Simulation summary

We ran WC on a two-dimensional crystal of strontium dithionate and found that its electron affinity is 1.99 eV.
When the copper germanium selenide (1 0 0) surface (#36) (slab thickness = 11.7 Å) is calculated with PBEsol+D3(BJ), the electron affinity is 4.33 eV.
When the pyrite-type magnesium ditelluride (1 1 0) surface (#205) (slab thickness = 7.4 Å) is calculated with DFT-r2SCAN, the electron affinity is 3.81 eV.
We ran DFT-r2SCAN on the (100) surface of K2PdS2 (Pbam) (13.6 Å film) and found that its electron affinity is 3.13 eV.
When the (101) surface of NaTlO2 (I41/amd) (4.3 Å film) is calculated with DFT-HSE06, the electron affinity is 2.80 eV.
When the (100) surface of Hg5SeTe4 (I-4) (20.3 Å film) is calculated with DFT-PBEsol, the electron affinity is 4.73 eV.
When the Pb3SeTe2 (0 0 1) surface (#71) (slab thickness = 20.1 Å) is calculated with DFT-r2SCAN, the electron affinity is 4.28 eV.
We ran DFT-PBEsol on the (11-20) surface of KScSe2 (P-3m1) (13.7 Å film) and found that its electron affinity is 3.03 eV.
We ran r2SCAN+D3(BJ) on a two-dimensional crystal of PtSnSSe3 (#8) (number of layers: 1) (remark: doubtful) and found that its electron affinity is 4.83 eV.
When the zinc hexafluorostannate (10-10) surface (#148) (slab thickness = 7.6 Å) is calculated with BEEF-vdW, the electron affinity is 6.63 eV.
We ran PBEsol+D3(BJ) on the AlIn2P3 (0 1 0) surface (#8) (slab thickness = 6.1 Å) and found that its electron affinity is 4.88 eV.
When the AgScTe2 (1 0 0) surface (#113) (slab thickness = 13.4 Å) is calculated with DFT-PBEsol, the electron affinity is 4.76 eV.
When the CdMgTe2 (1 1 0) surface (#26) (slab thickness = 11.9 Å) is calculated with HSE12s, the electron affinity is 3.42 eV.
When the Li3SbNi2O6 (0 1 0) surface (#12) (slab thickness = 4.5 Å) is calculated with DFT-r2SCAN, the electron affinity is 4.02 eV.
We ran r2SCAN+rVV10 on the ScYCSe (11-20) surface (#160) (slab thickness = 3.6 Å) and found that its electron affinity is 2.30 eV.
We ran DFT-HSE06 on the Zn2MgRb2Se4 (0 1 0) surface (#12) (slab thickness = 4.0 Å) and found that its electron affinity is 2.36 eV.
When the Na3H2I (0 1 0) surface (#71) (slab thickness = 9.4 Å) is calculated with DFT-HSE06, the electron affinity is 0.99 eV.
When the LuNaSe2 (11-20) surface (#166) (slab thickness = 4.0 Å) is calculated with sX-LDA, the electron affinity is 3.20 eV.
When the HgKS (0 0 1) surface (#12) (slab thickness = 21.3 Å) is calculated with r2SCAN+rVV10, the electron affinity is 1.94 eV.
When a two-dimensional crystal of SnZrS4 (#26) (number of layers: 1) is calculated with DFT (LDA), the electron affinity is 6.52 eV.
We ran HISS on the HgCd2MgTe4 (11-20) surface (#160) (slab thickness = 4.6 Å) and found that its electron affinity is 3.15 eV.
When a (010)-oriented slab of Bi5Sb7 (t_film ≈ 13 Å, surface ∥ parent {11-20}_hex) is calculated with BEEF-vdW, the electron affinity is 4.37 eV.
When the MgCs2Cl4 (1 0 0) surface (#139) (slab thickness = 7.6 Å) is calculated with DFT (LDA), the electron affinity is 1.40 eV.
When neutral V_I (site 2 of 4) in a sheet of TiZrI4 (calculated in a cell of 36 atoms) is calculated with HISS, the electron affinity is 3.54 eV.
When the SrBaSi (1 0 0) surface (#62) (slab thickness = 16.8 Å) is calculated with r2SCAN+SOC, the electron affinity is 1.46 eV.
When the Zn2HgS2Se (11-20) surface (#160) (slab thickness = 7.9 Å) is calculated with DFT (LDA), the electron affinity is 4.30 eV.
When the CaP4 (0 1 0) surface (#14) (slab thickness = 12.9 Å) is calculated with r2SCAN+D3(BJ)-ATM, the electron affinity is 3.64 eV.
We ran HISS on a (11-20)-oriented slab of TlYGeBr6 (thickness t ≈ 14 Å (ordered-cell indices)) and found that its electron affinity is 2.83 eV.
When the Ga2BN2P (1 0 0) surface (#44) (slab thickness = 9.6 Å) is calculated with DFT-r2SCAN, the electron affinity is 3.59 eV.
When a two-dimensional crystal of YFBr2 (#194) (number of layers: 1) is calculated with HSE12s, the electron affinity is 3.18 eV.
We ran mBEEF on the Tl2FrCl3 (1 0 0) surface (#139) (slab thickness = 7.0 Å) and found that its electron affinity is 2.66 eV.
We ran DFT-HSE06 on the germanium ditelluride (1 1 0) surface (#122) (slab thickness = 20.5 Å) and found that its electron affinity is 4.66 eV.